Computed values

eta-AuSn₄ (space group Ccce) was studied in AM05, where its density of states N(E) averaged over approximately EF ± 0.2 eV equals 0.444 states/eV per atom.

Within mBEEF, MnCo (space group Pmma) (+1% biaxial strain in the (001) plane, other dimensions held) is found to have a density of states N(E) averaged over approximately EF ± 0.2 eV of 0.799 states/eV per atom, an average band velocity magnitude at EF of 3.251 10⁵ m/s, an E_strained − E_unstrained of 3.920 meV atom⁻¹ and a direction-averaged in-plane stress σip (positive for tension) of 6.837 GPa.

Hf₃NbN₄ (space group Pmmm) was studied in GGA-PBEsol, where its density of states N(E) averaged over approximately EF ± 0.2 eV equals 0.315 states/eV per atom, its G_Hill equals 166.7 GPa, its E_VRH equals 420.3 GPa, its Hill-averaged Poisson ratio equals 0.260, its isotropic aggregate VP equals 6.367 km/s and its isotropic aggregate VS equals 3.624 km/s.

Within GGA-PBEsol, RbNaCdF₆ (space group P312) (remark: doubtful: a missing or small moment may come from starting with too little spin, or none) is found to have a density of states N(E) averaged over approximately EF ± 0.2 eV of 1.217 states/eV per atom.

Al₃GaN₂As₂ (space group Amm2) was studied in r²SCAN, where its density of states N(E) averaged over approximately EF ± 0.2 eV equals 0.138 states/eV per atom.

Within HSE12s, TaRhNiAu (space group I4̄m2) is found to have a density of states N(E) averaged over approximately EF ± 0.2 eV of 0.323 states/eV per atom and an average band velocity magnitude at EF of 6.152 10⁵ m/s.

Within WC, LuZr₃N₄ (space group Pm3̄m) is found to have a density of states N(E) averaged over approximately EF ± 0.2 eV of 0.289 states/eV per atom.

Within LAK, Ca₂FeCo₃Si₂P₂ (space group C2) (+2.4% (001) biaxial strain) is found to have a density of states N(E) averaged over approximately EF ± 0.2 eV of 0.371 states/eV per atom.

Within BEEF-vdW, MoNi2Ru (space group P4/mmm) is found to have a density of states N(E) averaged over approximately EF ± 0.2 eV of 1.667 states/eV per atom and an average band velocity magnitude at EF of 2.467 10⁵ m/s.

SrPdCu₂ (space group R3̄m) was studied in sX-LDA (remark: doubtful), where its density of states N(E) averaged over approximately EF ± 0.2 eV equals 0.334 states/eV per atom.

Within BLYP, Ca₂Rh₃Sb (space group R3̄m) (using the Ca₂Rh₃As cell parameters) is found to have a density of states N(E) averaged over approximately EF ± 0.2 eV of 0.564 states/eV per atom.

Sr₃InO (space group Pm3̄m) (+2% (001) biaxial strain) was studied in rev-vdW-DF2, where its density of states N(E) averaged over approximately EF ± 0.2 eV equals 0.901 states/eV per atom, its E_strained − E_unstrained equals 2.026 meV atom⁻¹ and its direction-averaged in-plane stress σip (positive for tension) equals 0.711 GPa.

HfSiCSn (space group P3m1) (on the lattice of GeSiCSn) was studied in HISS, where its density of states N(E) averaged over approximately EF ± 0.2 eV equals 0.111 states/eV per atom.

Within r²SCAN, VMo2N3 (space group R32) is found to have a density of states N(E) averaged over approximately EF ± 0.2 eV of 0.512 states/eV per atom, a Drude ħω_p (rms average over x, y and z) of 6.037 eV, a Drude ħω_p (ab-plane component) of 5.773 eV, a Drude plasma energy ħω_p along the c axis of 6.534 eV, a directionally averaged resistivity–mean free path product of 6.915 10⁻¹⁶ Ω m² and a basal-plane ρλ of 7.497 10⁻¹⁶ Ω m².

Cu₃Si₂ (space group R3̄m) was studied in HSE06, where its density of states N(E) averaged over approximately EF ± 0.2 eV equals 0.237 states/eV per atom.

Ru₃Pt (space group Pm3̄m) (using the Fe₃Pt cell parameters) was studied in r2SCAN+SOC, where its density of states N(E) averaged over approximately EF ± 0.2 eV equals 0.894 states/eV per atom.

Within PBEsol+SOC, PbCoCu₂O₄ (space group P4/mmm) is found to have a density of states N(E) averaged over approximately EF ± 0.2 eV of 0.569 states/eV per atom, a max. atomic spin moment ms of 1.355 μ_B and a highest atom-resolved orbital moment mL in absolute value of 0.089 μ_B.

Within SCAN+rVV10, PdCuAl₂ (space group P4/mmm) is found to have a density of states N(E) averaged over approximately EF ± 0.2 eV of 0.191 states/eV per atom and an average band velocity magnitude at EF of 11.84 10⁵ m/s.

MgAgZn₂Se₄ (space group I4̄2m) was studied in r²SCAN (remark: doubtful: the average over energy may be far from the value at the Fermi level itself, and can even change the other way), where its density of states N(E) averaged over approximately EF ± 0.2 eV equals 0.588 states/eV per atom.

LaAl₂Si₂ (space group P3̄m1) (+2% (0001) biaxial strain) was studied in r2SCAN-L, where its density of states N(E) averaged over approximately EF ± 0.2 eV equals 0.375 states/eV per atom, its E_strained − E_unstrained equals 5.158 meV atom⁻¹ and its direction-averaged in-plane stress σip (positive for tension) equals 2.295 GPa.

Within GGA-PBEsol, PtAl₅ (space group P3̄m1) is found to have a density of states N(E) averaged over approximately EF ± 0.2 eV of 0.393 states/eV per atom.

Gd₂Co₂Si₅Ge (space group Amm2) was studied in r²SCAN, where its density of states N(E) averaged over approximately EF ± 0.2 eV equals 0.283 states/eV per atom, its spin polarization around the Fermi energy equals -0.01 % and its max. atomic spin moment ms equals 7.054 μ_B.

Within r²SCAN, La2MnCoSi6 (space group Amm2) (-1.5% biaxial strain in the (001) plane) is found to have a density of states N(E) averaged over approximately EF ± 0.2 eV of 0.407 states/eV per atom, an E_strained − E_unstrained of 5.314 meV atom⁻¹ and a direction-averaged in-plane stress σip (positive for tension) of -3.358 GPa.

Within OFR2, Zr₄AgCu (space group P4/mmm) is found to have a density of states N(E) averaged over approximately EF ± 0.2 eV of 0.640 states/eV per atom.

Within HSE06, KNaCdSn (space group F-43m) is found to have a density of states N(E) averaged over approximately EF ± 0.2 eV of 0.053 states/eV per atom.

1T-SiTe₂ (space group P3̄m1) (using the AsTe₂ cell parameters) was studied in rMS-RPBEl, where its density of states N(E) averaged over approximately EF ± 0.2 eV equals 0.570 states/eV per atom.

Heusler FeCo₂Ga ((001) in-plane biaxial strain of +2.4%, no out-of-plane cell relaxation) was studied in mBEEF, where its density of states N(E) averaged over approximately EF ± 0.2 eV equals 0.564 states/eV per atom, its average band velocity magnitude at EF equals 3.651 10⁵ m/s, its spin polarization around the Fermi energy equals -29.14 %, its max. atomic spin moment ms equals 2.900 μ_B, its E_strained − E_unstrained equals 17.61 meV atom⁻¹ and its direction-averaged in-plane stress σip (positive for tension) equals 8.979 GPa.

Within GGA-PBEsol, Pd₅Pt (space group P4/mmm) (using the Pd₅Ni cell parameters) is found to have a density of states N(E) averaged over approximately EF ± 0.2 eV of 1.957 states/eV per atom.

TiSiP₂ (space group Pm) was studied in r²SCAN, where its density of states N(E) averaged over approximately EF ± 0.2 eV equals 0.057 states/eV per atom.

Si3C2Ge (space group I-4m2) (-1.5% biaxial strain in the (100) plane) was studied in N12, where its density of states N(E) averaged over approximately EF ± 0.2 eV equals 0.183 states/eV per atom, its E_strained − E_unstrained equals 5.676 meV atom⁻¹ and its direction-averaged in-plane stress σip (positive for tension) equals -4.000 GPa.

Within r2SCAN+SOC, AgCuZnGeTe₄ (space group I4̄) (+1.5% (001) biaxial strain) is found to have a density of states N(E) averaged over approximately EF ± 0.2 eV of 0.069 states/eV per atom.

Zr₂Sn (space group I4/mcm) was studied in HSE06, where its density of states N(E) averaged over approximately EF ± 0.2 eV equals 0.374 states/eV per atom, its G_Hill equals 73.46 GPa, its E_VRH equals 181.2 GPa, its elastic constant C11 equals 189.4 GPa, its elastic constant C12 equals 72.59 GPa and its elastic constant C13 equals 67.36 GPa.